{"compound": "UKOS2", "space_group": "P21/m", "method": "r2SCAN+rVV10 shifted to the HSE06 gap", "onset of direct absorption at 1 per μm [eV]": 3.13, "theoretical onset above band gap [eV]": 0.12, "onset of direct absorption at 10 per μm [eV]": 4.46, "direct absorption at 589 nm [per μm]": 0.00, "efficiency of an ideal solar cell 0.5 μm thick by direct absorption [%]": 1.7}
{"compound": "C6O2F4", "space_group": "P21/c", "method": "r2SCAN+rVV10 shifted to the HSE06 gap", "onset of direct absorption at 1 per μm [eV]": 2.77, "theoretical onset above band gap [eV]": 0.03, "onset of direct absorption at 10 per μm [eV]": 3.42, "direct absorption at 589 nm [per μm]": 0.00, "efficiency of an ideal solar cell 0.5 μm thick by direct absorption [%]": 7.4}
{"compound": "C16H12CdCl2N4O2", "space_group": "C2/c", "method": "r2SCAN+rVV10 shifted to the HSE06 gap", "onset of direct absorption at 1 per μm [eV]": 4.08, "theoretical onset above band gap [eV]": 0.03, "onset of direct absorption at 10 per μm [eV]": 4.27, "direct absorption at 589 nm [per μm]": 0.00, "efficiency of an ideal solar cell 0.5 μm thick by direct absorption [%]": 0.0}
{"compound": "InMnKCl4", "space_group": "P21/m", "method": "r2SCAN+U+rVV10 shifted to the HSE06 gap", "onset of direct absorption at 1 per μm [eV]": 4.49, "theoretical onset above band gap [eV]": 0.10, "onset of direct absorption at 10 per μm [eV]": 4.62, "direct absorption at 589 nm [per μm]": 0.00, "efficiency of an ideal solar cell 0.5 μm thick by direct absorption [%]": 0.0}
{"compound": "ilmenite cobalt metatitanate", "method": "r2SCAN+U shifted to the HSE06 gap", "onset of direct absorption at 1 per μm [eV]": 3.74, "theoretical onset above band gap [eV]": 0.07, "onset of direct absorption at 10 per μm [eV]": 3.96, "direct absorption at 589 nm [per μm]": 0.00, "efficiency of an ideal solar cell 0.5 μm thick by direct absorption [%]": 0.5}
{"compound": "ScMgRbO3", "space_group": "Cmcm", "method": "r2SCAN shifted to the HSE06 gap", "onset of direct absorption at 1 per μm [eV]": 6.04, "theoretical onset above band gap [eV]": 0.28, "onset of direct absorption at 10 per μm [eV]": 6.48, "direct absorption at 589 nm [per μm]": 0.00, "efficiency of an ideal solar cell 0.5 μm thick by direct absorption [%]": 0.0}
{"compound": "FePbCa2Cl8", "space_group": "P2/m", "method": "r2SCAN+U+rVV10 shifted to the HSE06 gap", "onset of direct absorption at 1 per μm [eV]": 4.32, "theoretical onset above band gap [eV]": 0.42, "onset of direct absorption at 10 per μm [eV]": 5.42, "direct absorption at 589 nm [per μm]": 0.00, "efficiency of an ideal solar cell 0.5 μm thick by direct absorption [%]": 0.0}
{"compound": "C20H14O4", "space_group": "P-1", "method": "r2SCAN+rVV10 shifted to the HSE06 gap", "onset of direct absorption at 1 per μm [eV]": 3.14, "theoretical onset above band gap [eV]": 0.01, "onset of direct absorption at 10 per μm [eV]": 3.24, "direct absorption at 589 nm [per μm]": 0.00, "efficiency of an ideal solar cell 0.5 μm thick by direct absorption [%]": 3.2}
{"compound": "Ag2BaF4", "space_group": "I41/a", "method": "r2SCAN shifted to the HSE06 gap", "onset of direct absorption at 1 per μm [eV]": 3.87, "theoretical onset above band gap [eV]": 0.47, "onset of direct absorption at 10 per μm [eV]": 6.02, "direct absorption at 589 nm [per μm]": 0.00, "efficiency of an ideal solar cell 0.5 μm thick by direct absorption [%]": 0.5}
{"compound": "SrCs2BrCl3", "space_group": "Immm", "method": "r2SCAN+rVV10 shifted to the HSE06 gap", "onset of direct absorption at 1 per μm [eV]": 6.13, "theoretical onset above band gap [eV]": 0.12, "onset of direct absorption at 10 per μm [eV]": 7.07, "direct absorption at 589 nm [per μm]": 0.00, "efficiency of an ideal solar cell 0.5 μm thick by direct absorption [%]": 0.0}
{"compound": "GaBiCaB2O7", "space_group": "Cmm2", "method": "r2SCAN shifted to the HSE06 gap", "onset of direct absorption at 1 per μm [eV]": 5.16, "theoretical onset above band gap [eV]": 0.18, "onset of direct absorption at 10 per μm [eV]": 5.28, "direct absorption at 589 nm [per μm]": 0.00, "efficiency of an ideal solar cell 0.5 μm thick by direct absorption [%]": 0.0}
{"compound": "C12H13NOS", "space_group": "P21", "method": "r2SCAN+rVV10 shifted to the HSE06 gap", "onset of direct absorption at 1 per μm [eV]": 3.87, "theoretical onset above band gap [eV]": 0.04, "onset of direct absorption at 10 per μm [eV]": 4.54, "direct absorption at 589 nm [per μm]": 0.00, "efficiency of an ideal solar cell 0.5 μm thick by direct absorption [%]": 0.1}
{"compound": "Na3CrCO7P", "space_group": "P21/m", "method": "r2SCAN+U shifted to the HSE06 gap", "onset of direct absorption at 1 per μm [eV]": 4.90, "theoretical onset above band gap [eV]": 1.07, "onset of direct absorption at 10 per μm [eV]": 6.72, "direct absorption at 589 nm [per μm]": 0.00, "efficiency of an ideal solar cell 0.5 μm thick by direct absorption [%]": 0.0}
{"compound": "lanthanum gallate", "space_group": "Imma", "method": "r2SCAN shifted to the HSE06 gap", "onset of direct absorption at 1 per μm [eV]": 5.48, "theoretical onset above band gap [eV]": 0.28, "onset of direct absorption at 10 per μm [eV]": 6.18, "direct absorption at 589 nm [per μm]": 0.00, "efficiency of an ideal solar cell 0.5 μm thick by direct absorption [%]": 0.0}
{"compound": "hexagonal GaNaCs2F6", "method": "r2SCAN shifted to the HSE06 gap", "onset of direct absorption at 1 per μm [eV]": 8.83, "theoretical onset above band gap [eV]": 0.21, "onset of direct absorption at 10 per μm [eV]": 9.41, "direct absorption at 589 nm [per μm]": 0.00, "efficiency of an ideal solar cell 0.5 μm thick by direct absorption [%]": 0.0}
{"compound": "Ca10O26P6", "space_group": "P-3", "method": "r2SCAN shifted to the HSE06 gap", "onset of direct absorption at 1 per μm [eV]": 6.82, "theoretical onset above band gap [eV]": 1.73, "onset of direct absorption at 10 per μm [eV]": 7.71, "direct absorption at 589 nm [per μm]": 0.00, "efficiency of an ideal solar cell 0.5 μm thick by direct absorption [%]": 0.0}
{"compound": "mercury(II) bromide iodide", "space_group": "Cmc21", "method": "r2SCAN+rVV10 shifted to the HSE06 gap", "onset of direct absorption at 1 per μm [eV]": 3.15, "theoretical onset above band gap [eV]": 0.19, "onset of direct absorption at 10 per μm [eV]": 3.62, "direct absorption at 589 nm [per μm]": 0.00, "efficiency of an ideal solar cell 0.5 μm thick by direct absorption [%]": 3.2}
{"compound": "InZnKF6", "space_group": "P-31c", "method": "r2SCAN shifted to the HSE06 gap", "onset of direct absorption at 1 per μm [eV]": 7.65, "theoretical onset above band gap [eV]": 0.89, "onset of direct absorption at 10 per μm [eV]": 8.28, "direct absorption at 589 nm [per μm]": 0.00, "efficiency of an ideal solar cell 0.5 μm thick by direct absorption [%]": 0.0}
{"compound": "CaFr2H4", "space_group": "I4/mmm", "method": "r2SCAN shifted to the HSE06 gap", "onset of direct absorption at 1 per μm [eV]": 3.72, "theoretical onset above band gap [eV]": 0.03, "onset of direct absorption at 10 per μm [eV]": 4.51, "direct absorption at 589 nm [per μm]": 0.00, "efficiency of an ideal solar cell 0.5 μm thick by direct absorption [%]": 0.5}
{"compound": "C17H9ClO3", "space_group": "P-1", "method": "r2SCAN+rVV10 shifted to the HSE06 gap", "onset of direct absorption at 1 per μm [eV]": 3.43, "theoretical onset above band gap [eV]": 0.09, "onset of direct absorption at 10 per μm [eV]": 3.45, "direct absorption at 589 nm [per μm]": 0.00, "efficiency of an ideal solar cell 0.5 μm thick by direct absorption [%]": 1.5}
{"compound": "Sr2CmSbO6", "space_group": "P21/c", "method": "r2SCAN shifted to the HSE06 gap", "onset of direct absorption at 1 per μm [eV]": 4.66, "theoretical onset above band gap [eV]": 0.37, "onset of direct absorption at 10 per μm [eV]": 5.27, "direct absorption at 589 nm [per μm]": 0.00, "efficiency of an ideal solar cell 0.5 μm thick by direct absorption [%]": 0.0}
{"compound": "MoAlLaO6", "space_group": "P312", "method": "r2SCAN shifted to the HSE06 gap", "onset of direct absorption at 1 per μm [eV]": 4.06, "theoretical onset above band gap [eV]": 0.40, "onset of direct absorption at 10 per μm [eV]": 4.27, "direct absorption at 589 nm [per μm]": 0.00, "efficiency of an ideal solar cell 0.5 μm thick by direct absorption [%]": 0.0}
{"compound": "potassium chromate(VI)", "space_group": "Pnma", "method": "r2SCAN shifted to the HSE06 gap", "onset of direct absorption at 1 per μm [eV]": 4.57, "theoretical onset above band gap [eV]": 0.05, "onset of direct absorption at 10 per μm [eV]": 4.63, "direct absorption at 589 nm [per μm]": 0.00, "efficiency of an ideal solar cell 0.5 μm thick by direct absorption [%]": 0.0}
{"compound": "pyrochroite manganous hydroxide", "space_group": "P-3m1", "method": "r2SCAN+U+rVV10 shifted to the HSE06 gap", "onset of direct absorption at 1 per μm [eV]": 4.04, "theoretical onset above band gap [eV]": 0.53, "onset of direct absorption at 10 per μm [eV]": 5.65, "direct absorption at 589 nm [per μm]": 0.00, "efficiency of an ideal solar cell 0.5 μm thick by direct absorption [%]": 0.2}